First-principles data

compound; space group; system; method; remark; configurational energy relative to the ordered P3m1 structure containing 27% unlike pairs [meV atom⁻¹]
trigonal Bi2ZrTi3P2; #164; P3m1 order with 4% unlike pairs; r²SCAN-L; doubtful: it includes the strain energy of another functional's geometry; 2.421